Computed values

[PBEsol ΔSCF on r2SCAN+rVV10 geometries] bare Ru(0001) slab, C atom (bonded to H, 2 C and Zr; one of 5 alike) of intact adsorbed ZrCp(NMe2)3, θ = 0.99 nm⁻² (remark: its lab check passed, but had no case like this; the hole is probably overscreened in this small cell; a charge-transfer final state, so the main line may lie higher): C 1s XPS peak position on a Fermi-referenced binding-energy scale calibrated with one measured line = 285.13 eV
[RPBE ΔSCF on r2SCAN+rVV10 geometries] bare Mo(110), C atom (bonded to H and 2 C, and to Mo of the surface) of intact adsorbed acetylacetone (enol), coverage 0.89 per nm² (remark: its lab check passed, but had no case like this): C 1s XPS peak position on a Fermi-referenced binding-energy scale calibrated with one measured line = 284.17 eV
[PBEsol ΔSCF on r2SCAN+rVV10 geometries] amorphous HfO2 with a surface OH density of 6.7 nm⁻², C atom (in C3H7Cl2Si; bonded to 2 H and 2 C) of reacted Si(nPr)Cl3 (split into C3H7Cl2Si (on O) and Cl (on Hf)), θ = 0.84 nm⁻² (remark: its lab check passed, but had no case like this; one small patch, and a learned potential made the glass; other products may be lower): C 1s BE (vs. E_vac of the adsorbate-free surface, one-point calibration to experiment) = 289.57 eV
[PBEsol ΔSCF on r2SCAN+rVV10 geometries] silanol-terminated SiO2 (α-cristobalite, (101) face) with 4.9 single ≡Si–OH sites per nm², C atom (in C9H23Al2O2; bonded to 3 H and C; one of 4 alike) of the adsorbed product of the step O-SiMe3* + [AlMe2(OiPr)]2 → O-Al2Me3(OiPr)2* + SiMe4 (earlier: SiMe3(NMe2) binds at O-H and loses NMe2 as HNMe2), θ = 0.61 nm⁻² (remark: its lab check passed, but had no case like this; the product may have lower forms): C 1s BE (vs. E_vac of the adsorbate-free surface, one-point calibration to experiment) = 290.33 eV